Calculations on a Zn atom (bonded to 4 O; 2.86 Å from the defect) at an O vacancy (charge 0; the missing O was bonded to 2 Ga and 1 Zn; nearest metals Ga at 1.7 Å, Ga at 1.8 Å, Zn at 1.9 Å, Zn at 2.9 Å and Zn at 3.6 Å) in amorphous InGaZnO4 of low density (5.24 g/cm³) with LAK on r2SCAN geometries (remark: such values missed their lab check; a learned potential made the glass) yield an electric quadrupole interaction constant C_Q(⁶⁷Zn) of 36.1 MHz.